{"compound": "interstitial H at the coincidence interface of C54 TiSi2(001) with two sheets of graphene", "system": "most stable interstitial site, one solute atom per 0.59 nm², matched at 1:4 surface cells, rotated by 0.1°, graphene strained by -2.8% and -3.4%, with a the shortest axis and c the longest", "method": "r²SCAN+rVV10", "remark": "not checked against measurements; an idealized interface, with no sites tried inside the graphene", "solute segregation energy from a bulk interstitial position in TiSi2 (negative for binding) [eV]": -0.75}